Calculated properties

With PET-OMat-S (machine-learned potential), we obtain for OsSb2 (space group Pnnm) a min. optical phonon freq. at Γ (imag. as negative) of 86.94 cm-1.
Calculations on B3 AlP (-1.5% [110] uniaxial strain) with GFN1-xTB (tight binding) yield a min. optical phonon freq. at Γ (imag. as negative) of 369.8 cm-1.
With GGA-PBEsol, we obtain for AgIn (space group C2/m, no. 12) (+3% (001) biaxial strain) a min. optical phonon freq. at Γ (imag. as negative) of 70.21 cm-1.
Calculations on Pb7SnS4Se4 (space group Cmmm) with PET-MAD-S 1.6 (machine-learned potential) yield a min. optical phonon freq. at Γ (imag. as negative) of -135.2 cm-1.
Calculations on YGaN2 (space group I4_1/amd, no. 141) with MACE-MPA-0+D3(BJ) (machine-learned potential) yield a min. optical phonon freq. at Γ (imag. as negative) of -236.2 cm-1.
With GGA-PBEsol, we obtain for HfZr3S8 (space group P-4m2, no. 115) a min. optical phonon freq. at Γ (imag. as negative) of -59.59 cm-1.
Calculations on PtAgCu2 (space group P2/m, no. 10) with SevenNet-0 (machine-learned potential) yield a min. optical phonon freq. at Γ (imag. as negative) of 16.05 cm-1.
Calculations on Ru (+1% (0001) biaxial strain) with CHGNet 0.3.0 (machine-learned potential) yield a min. optical phonon freq. at Γ (imag. as negative) of 90.96 cm-1.
With r2SCAN+D3(BJ)-ATM, we obtain for quartz (SiO2) (space group P3_221, no. 154) (+3% (0001) biaxial strain) a min. optical phonon freq. at Γ (imag. as negative) of 117.9 cm-1, an average high-frequency dielectric constant of 2.342, a n_∞ (orientational average) of 1.530 and a linear birefringence (e-ray index minus o-ray index) of -0.001. As measured, unstrained SiO2 (quartz (amethyst), P3121) has a size of the birefringence of 0.009 (single crystal). As measured, unstrained SiO2 (quartz, P3121) has a refractive index of 1.55 (rounded). As measured, unstrained SiO2 (α-quartz, P3121) has an electronic permittivity of 2.4.
Calculations on a sheet of InGaTe2 with r²SCAN yield a min. optical phonon freq. at Γ (imag. as negative) of 36.07 cm-1.
Calculations on wurtzite SiC (+1% biaxial strain parallel to (0001), zero out-of-plane strain) with GGA-PBE yield a min. optical phonon freq. at Γ (imag. as negative) of 257.4 cm-1 and an average high-frequency dielectric constant of 7.128. Experimentally, unstrained SiC (2H, P63mc) has an electronic permittivity of 6.84 (along c).
With PET-MAD-S 1.6 (machine-learned potential), we obtain for PbSnO3 (space group Amm2) (+2.25% biaxial strain in the (010) plane) a min. optical phonon freq. at Γ (imag. as negative) of -69.63 cm-1.
Calculations on a 2D form of TlI (in-plane ε_xx = ε_yy = +0.5%) with GGA-PBEsol yield a min. optical phonon freq. at Γ (imag. as negative) of 20.87 cm-1.
Calculations on ThO2 (space group Fm-3m) with r²SCAN yield a min. optical phonon freq. at Γ (imag. as negative) of 269.6 cm-1.
Calculations on Ti2CTe2 (space group I4/mmm, no. 139) with DFT-LDA yield a min. optical phonon freq. at Γ (imag. as negative) of 98.76 cm-1.
Calculations on CsYCdN2 (space group P-4m2, no. 115) with PET-MAD-S 1.6 (machine-learned potential) yield a min. optical phonon freq. at Γ (imag. as negative) of 41.02 cm-1.